First-principles data

We ran PBEsol on HSE06 geometries on the C–La complex (CO–LaHf) in monoclinic HfO2 (charge -2, spin 1/2, on the O site with 4 Hf at a mean 2.20 Å, about C1 symmetry, nucleus: O with 3 Hf at 2.04 to 2.17 Å, 2.85 Å from the atom with the most spin) and found that its isotropic hyperfine parameter a for ¹⁷O is -10.3 MHz, its anisotropic part b of the ¹⁷O hyperfine interaction (A∥ = a_iso + 2b) is -5.03 MHz, its e²qQ/h for ¹⁷O is -0.62 MHz and its Voronoi atomic spin population ρ is 0.036 electrons.
We ran DD-PBE0 on HSE06 geometries on the Hf–Si complex (HfAl–SiAl) in θ-Al2O3 (charge +1, spin 1/2, on the Al site with 4 O at a mean 1.77 Å and the Al site with 6 O at a mean 1.93 Å, about Cs symmetry, nucleus: O with 1 Si at 1.63 Å and 2 Al at 1.97 Å, 3.4 Å from the atom with the most spin) (remark: this charge is never the stable one) and found that its isotropic hyperfine parameter a for ¹⁷O is -25.5 MHz, its anisotropic part b of the ¹⁷O hyperfine interaction (A∥ = a_iso + 2b) is -2.18 MHz, its e²qQ/h for ¹⁷O is -3.94 MHz and its Voronoi atomic spin population ρ is 0.035 electrons.